Simulation summary

Compound	Theory	Remark	Result
P63/mmc Mg(0001) on P63/mmc Zr(0001)	r²SCAN+rVV10	-	work of separation 2.26 J m⁻²; shortest film–substrate distance 2.96 Å; work function difference (Mg minus Zr) -0.54 eV
cubic copper(I) iodide (110)/cubic cadmium sulfide (110) interface	r²SCAN+rVV10 with HSE06 band edges	not checked against measurements	VBO (CuI − CdS) 1.17 eV; CBO (CuI − CdS) 1.61 eV